First-principles data

Mg5Al9 (space group R-3m), Pb substituting for Al (site 1 of 3), 1 in 36
functional: HSE12s
near-Fermi-level density of states (DOS, window half-width ≈ 0.4 eV): 0.369 states/eV per atom

cubic NaCaP (space group F-43m, cubic), (110) face, 9.5 Å thick layer
functional: r²SCAN
surface formation energy: 0.67 J m-2

monoclinic Sc6As2SeS3 (space group C2, monoclinic)
functional: r2SCAN+rVV10
near-Fermi-level density of states (DOS, window half-width ≈ 0.4 eV): 0.439 states/eV per atom

XA-type Mn2FeAl, (110) face, 6.0 Å thick layer
functional: GGA-PBEsol
remark: doubtful
total magnetic moment per atom: 0.50 Bohr magnetons per atom

VRh6Al (space group P4/mmm), neutral Al-on-V antisite, 32-atom cell
functional: HSE
near-Fermi-level density of states (DOS, window half-width ≈ 0.4 eV): 0.506 states/eV per atom

orthorhombic InAl3P3As (space group Pmm2, orthorhombic), neutral P_In, supercell of 32 atoms
functional: LDA
computed largest energy gap near the Fermi level: 0.375 eV

tetragonal Zr2RhPt3Si4 (space group P-4m2, tetragonal), neutral v_Si (site 1 of 3), 40-atom cell, chemical potentials of the pure elements
functional: GGA-PBEsol
ΔEf: 2.10 eV

monoclinic Fe2Ir5Ni2 (space group C2/m, monoclinic), (001) face, 11.1 Å thick layer
functional: GGA-PBEsol
remark: not the ground state
work function: 5.17 eV

Co2Ag2Cu, thin film exposing the (001) face, around 11 Å in thickness, indices relative to the ordered structure's axes, outermost Ag exchanged for Ni
functional: HSE
computed band-gap energy: 0.00 eV

monoclinic Ca2Ir2Al3 (space group C2/m, monoclinic)
functional: HSE12
near-Fermi-level density of states (DOS, window half-width ≈ 0.4 eV): 0.349 states/eV per atom

orthorhombic V3Mo2Ru (space group Cmmm, orthorhombic), (010) face, 6.4 Å thick layer
functional: r2SCAN+D3(BJ)-ATM
work function: 4.72 eV

tetragonal Ta2MoCo9 (space group P4/mmm, tetragonal), Cu_Co (site 3 of 4), 1 of 36 replaced
functional: r2SCAN-L
remark: doubtful: it includes the strain energy of another functional's geometry
substitutional energy: 0.52 eV

Pd5Ni3 (space group P4/mmm), Co substituting for Ni (site 2 of 2), 8.33% Co
functional: GGA-PBEsol
near-Fermi-level density of states (DOS, window half-width ≈ 0.4 eV): 1.446 states/eV per atom
spin polarization near EF: -52.55 %
total magnetic moment per cell: 16.53 μB
highest spin magnetic moment among all atomic sites: 2.077 μB

Pt3Cu4 (space group R3m), (11-20) surface, 6.7 Å film
functional: GGA-PBEsol
surface formation energy: 2.17 J m-2

monoclinic Ga4PAs2Sb (space group Pm, monoclinic), neutral v_Sb, supercell of 32 atoms
functional: HSE12s
computed largest energy gap near the Fermi level: 0.298 eV
computed gap between the highest occupied and lowest unoccupied levels: 0.000 eV
highest spin magnetic moment among all atomic sites: 0.111 μB

orthorhombic Sc2RhGa8 (space group Cmmm, orthorhombic), Ta_Sc, 1 of 6 replaced
functional: r2SCAN+SOC
near-Fermi-level density of states (DOS, window half-width ≈ 0.4 eV): 0.310 states/eV per atom

monoclinic AlB2N3 (space group Pm, monoclinic), neutral v_Al (site 1 of 2), supercell of 48 atoms
functional: r2SCAN+D4
computed largest energy gap near the Fermi level: 1.982 eV
computed gap between the highest occupied and lowest unoccupied levels: 1.049 eV

tetragonal SnGe4 (space group I41/a, tetragonal), (101) face, 9.9 Å thick hydrogen-passivated film
functional: SevenNet-l3i5 (machine-learned potential)
surface energy referenced to the bulk and molecular H2: 0.593 J m-2

cubic Cs2KIrH6 (space group Fm-3m, cubic)
functional: GGA-PBEsol
remark: doubtful
hole effective mass (harmonic mean over directions): 7.512 m_e

tetragonal Mo2RuCu (space group P4mm, tetragonal), (110) face, 9.0 Å thick layer
functional: r²SCAN
work function: 4.81 eV

tetragonal Pd3Al (space group I4/mcm, tetragonal), Pb_Al, 1 of 8 replaced
functional: optB88-vdW
remark: doubtful: it includes the strain energy of another functional's geometry
substitutional energy: 1.84 eV

trigonal InGeTe3 (space group P-31m, trigonal)
functional: r2SCAN+rVV10
average volume per atom: 32.0 Å^3/atom

BaNiO2, (100) film, about 14 Å thick, with S for the outermost O
functional: vdW-DF-cx
highest spin magnetic moment among all atomic sites: 0.007 μB

rhombohedral AgInSe2 (space group R-3m, rhombohedral)
functional: OFR2
near-Fermi-level density of states (DOS, window half-width ≈ 0.2 eV): 0.289 states/eV per atom
mean carrier speed at the Fermi energy: 3.728 10⁵ m/s

K2UO4 (space group I4/mmm), (001) surface, 19.8 Å film
functional: HSE
computed band-gap energy: 3.95 eV

tetragonal Ir4CoAl5 (space group P4/mmm, tetragonal), (110) face, 6.3 Å thick layer
functional: GGA-PBEsol
remark: doubtful
highest spin magnetic moment among all atomic sites: 0.000 μB
spin polarization near EF: -7.82 %

tetragonal Fe2PdNi (space group I4/mmm, tetragonal), (100) face, 9.0 Å thick layer
functional: rMS-RPBEl
total magnetic moment per atom: 1.77 Bohr magnetons per atom

monoclinic InGaAlP3 (space group Cc, monoclinic), (010) face, 5.9 Å thick layer
functional: GGA-PBEsol
E_vac − E_VBM: 5.30 eV

TiPtSO3 (space group Cm)
functional: SevenNet-0 (machine-learned potential)
average volume per atom: 12.9 Å^3/atom

MgIr2O6 (space group P42/mnm), neutral Mg vacancy, 36-atom cell, from the pure elements
functional: MACE-MPA-0 (machine-learned potential)
ΔEf: 6.45 eV

monoclinic InAl3P3Sb (space group Pm, monoclinic)
functional: r²SCAN
average volume per atom: 23.8 Å^3/atom

orthorhombic Ba2Lu2O5 (space group Ima2, orthorhombic)
functional: HSE
lattice constant a: 16.54 Å
unit-cell parameter b: 6.326 Å
c-axis length: 6.145 Å